Calculated properties

CoLiNa2H6, (110) film, about 7 Å thick
functional: mTASK
electron affinity: 1.2 eV

NiC2N2Se2 (C2/m)
functional: mBJ
net magnetic moment: 0.3 μB per atom